compound & space group & case & method & remark & result \\
\hline
TaAl$_{2}$Cu & P4/mmm, no. 123 & - & GGA-PBEsol & - & ρ(300 K) 7.7 μΩ cm \\
LaAgMgAl$_{4}$ & P4/mmm, no. 123 & - & PET-OMAD-S (machine-learned potential) & - & cell volume per atom 20.6 Å3/atom \\
rock-salt ScS & Fm-3m & -2.25% uniaxial strain along [001] & SOGGA & without LO-TO splitting & highest optical phonon frequency at Γ 383 1/cm \\
B19 TiPd & - & - & HSE & - & density of states within about 0.2 eV of the Fermi energy 0.782 states/eV per atom; avg. Fermi velocity v$_{F}$ 3.855 10⁵ m/s \\
Zr$_{2}$CuAl$_{2}$ & P4/mbm, no. 127 & - & r²SCAN & - & ΔH$_{f}$ -0.41 eV atom⁻¹ \\
Ca$_{4}$Cl$_{5}$F$_{3}$ & Pm, no. 6 & - & EV93 & - & mean electronic dielectric constant ε$_{∞}$ 2.833; n$_{∞}$ (orientational average) 1.683 \\
Li$_{2}$BiAsO$_{6}$ & C2, no. 5 & - & SevenNet-0 (machine-learned potential) & - & K$_{0}$ 75 GPa \\
ZrMoGeS$_{6}$ & P3m1, no. 156 & - & rVV10 & - & ΔH$_{f}$ -0.85 eV atom⁻¹ \\